Simulation summary

- beta-N4Si3, Ge_Si–O_N center, charge 0, spin 1/2, on the N site with 3 Si at a mean 1.73 Å, about Cs symmetry, nucleus: N with 3 Si at 1.75 to 1.76 Å, 2.55 Å from the atom with the most spin: HSE06 hybrid DFT (remark: this charge is never the stable one) isotropic hyperfine parameter A_iso of ¹⁴N 6.84 MHz, ¹⁴N anisotropic hyperfine constant b (A∥ = a + 2b) 3.47 MHz, e²Qq/h (¹⁴N) -1.94 MHz, EFG asymmetry parameter η 0.26, Voronoi spin population of the atom 0.068 electrons, spin-up minus spin-down s occupation in the atom's PAW sphere 0.003 electrons